Computed values

MgNiGe (Pnma), (011) top surface, current along [100], single crystal with fully diffuse surfaces by r²SCAN + a Boltzmann size-effect model (remark: not checked against measurements; its bulk resistivity comes from a calculation that missed its lab check) => square-wire resistivity at 295 K and 5 nm linewidth 81.4 μΩ-cm, square-wire resistivity at 295 K and 10 nm linewidth 56.3 μΩ-cm, square-wire resistivity at 295 K and 20 nm linewidth 43.4 μΩ-cm
Ir + Bi system (two neutral atoms in free space), lowest electronic state found, spin-unrestricted by scalar-relativistic r²SCAN => 2M_S at R = 1.8 Å 0.00, 2M_S at R = 2 Å 0.00, 2M_S at R = 2.2 Å 0.00, 2M_S at R = 2.4 Å 2
the gas-phase dissociative electron attachment e⁻ + Ta(OEt)3 → Ta(OEt)2⁻ + OEt by B2GP-PLYP-D3(BJ)//ωB97X-D3(BJ) (remark: not checked against measurements; a ground state's spin is unsure; spin-contaminated; a structure keeps a stray imaginary mode) => thermochemical onset at 0 K 4.70 eV
nitrogen incorporated in place of oxygen in an amorphous oxide of In, Ga and Zn in the atomic ratio 2:2:1, at an O site originally bonded to Ga at 1.86 Å, Ga at 1.92 Å, In at 2.17 Å by HSE06 (relaxed in HSE06) (remark: a learned potential made the glass; not checked against measurements, and a related check on crystals missed; one site in one model) => correlation energy U 0.15 eV
wurtzite AlN alloyed with Ca and Hf at 16.7% and 16.7% of the cation sites, respectively, stress-free, one quasi-random Al32Ca8Hf8N48 cell, single domain by DFT-r2SCAN (remark: the same calculation in r2SCAN+rVV10 missed its lab check) => piezoelectric charge coefficient (d33) 12.6 pm/V, piezoelectric charge coefficient (d31) -5.3 pm/V, piezoelectric charge coefficient (d15) -3.6 pm/V, effective d33,f of a film clamped by its substrate, along c 7.18 pm/V
interstitial manganese within the layer of free-standing single-layer 2H-WS2 by dielectric-dependent range-separated hybrid r²SCAN (remark: a charge is only barely stable) => lowest-energy charge state for a mid-gap Fermi level 1 e, upper end of the range of stable charges 1 e, most negative stable charge state -2 e
α-quartz SiO2 (P3221), vacancy of Si, net spin 1 μB at charge -3 and 0 μB at charge -4, in a metastable form at charge -4 by DFT-HSE06 (remark: an unsure charge correction) => configuration-coordinate difference ΔQ between the q = -3 and q = -4 equilibrium geometries 6.13 amu^½ Å, max. atomic displacement, -3/-4 0.92 angstrom
adsorbed ruthenium cluster of 6 atoms on clean TiC(100), lowest form found, unreacted with the surface by r²SCAN+rVV10 (remark: this method missed its lab check) => E_b = [n E_adatom/slab − E_cluster/slab − (n − 1) E_slab]/n 1.09 eV, detachment energy of one atom to an isolated adatom 2.04 eV, formation energy per atom relative to the bulk metal 1.28 eV, per-atom atomisation energy of the adsorbed cluster into gas-phase atoms, leaving the clean slab 5.39 eV, fragmentation energy into adsorbed clusters of 4 and 2 atoms 1.92 eV
an isolated pair of neutral Ag and Au atoms, lowest electronic state found, relative to the separate atoms by scalar-relativistic PBE0 (remark: not checked against measurements) => interaction energy at a separation of 0.4 Å 8228.0 eV, interaction energy at a separation of 0.45 Å 5722.6 eV, interaction energy at a separation of 0.5 Å 4103.7 eV, interaction energy at a separation of 0.6 Å 2262.4 eV, interaction energy at a separation of 0.7 Å 1300.1 eV, interaction energy at a separation of 0.8 Å 763.0 eV
amorphous indium-gallium oxide (1:1 In:Ga), H atom (neighbours Ga at 1.61 Å (which has 3 O), Ga at 2.00 Å (5 O); nearest O at 2.53 and 2.54 Å) at an O vacancy holding one H (charge 0; as H on metal; the missing O was bonded to 3 Ga; nearest metals Ga at 1.8 Å, In at 2.0 Å, Ga at 2.7 Å, Ga at 3.3 Å and Ga at 3.4 Å) by LAK on r²SCAN geometries (remark: a learned potential made the glass; this form is never the stable one in HSE06) => s-projected atomic spin population (PAW sphere) 0.010 electrons
monoclinic hafnium dioxide, iridium substitutional on hafnium, net spin 1 μB at charge -4 and 0 μB at charge -5, in a metastable form at charge -4 by HISS (remark: it has rearranged away from the named sites; one charge is never the lowest (negative U); an unsure charge correction; this method missed its lab check) => (4−/5−) transition level above the valence band 5.28 eV, (4−/5−) transition level below the conduction band 1.29 eV
Mo(110) whose terrace holds 3.6 F atoms per nm², etch step *MoO2F + *F → MoO2F2(g) (the Mo is an adatom, and takes F from the terrace), 1.12 nm² cell by r²SCAN+rVV10 => Mo-F separation at the saddle point (bond formed in the reaction) 2.68 angstrom, length of the shortest of 3 scissile Mo-F bonds in the transition-state geometry 2.00 angstrom, length of the longest of 3 scissile Mo-F bonds in the transition-state geometry 3.25 angstrom, ω_imag at the TS, lower bound on its absolute value 185 cm-1
hydroxylated monoclinic ZrO2(-111), with 4.5 bridging OH per nm², reaction O-H* + Ti(NMe2)4 → O-Ti(NMe2)3* + HNMe2 (first ligand exchange), 1.33 nm² cell by r²SCAN+rVV10 (remark: not checked against measurements) => adsorption energy prior to reaction, negative for binding -1.74 eV, reaction energy ΔE, separated reactants → separated products -1.61 eV, reaction energy from separated reactants to separated products, best site found -2.95 eV, energy of the adsorbed products relative to the separated reactants, before desorption -1.78 eV, ΔE_des of the gaseous product 0.17 eV
gaseous Mo(allyl)(CO), name: (allyl)(carbonyl)molybdenum by PBE0-D3(BJ)//ωB97X-D3(BJ) (remark: not checked against measurements; a ground state's spin is unsure) => vertical ionisation energy (VIE) 6.73 eV, IP_ad 6.51 eV, vertical EA 0.88 eV, electron affinity E(optimized neutral) − E(optimized anion) 0.93 eV, VDE of the anion 0.94 eV
one adsorbed cobalt atom at a step with a triangular microfacet (B type) on the (111) surface of platinum by r²SCAN+rVV10 (remark: the slab's magnetism may be an artefact) => step-foot site energy referenced to the terrace -0.746 eV
vanadium trialuminide (I4/mmm), V on Al's site paired with one Al vacancy, D022 structure by DFT-r2SCAN (remark: this method missed its lab check on diffusion in compounds; uses lower magnetic states in which it wasn't relaxed) => activation energy for migration within the ab plane 1.14 eV, activation energy for diffusion in the basal plane (formation + migration), stoichiometric crystal at 300 °C 4.21 eV, migration energy in the basal plane, referenced to the lowest-energy metastable state on the migration path 0.69 eV, E_m along c 1.37 eV, activation energy for diffusion along c (formation + migration), stoichiometric crystal at 300 °C 4.45 eV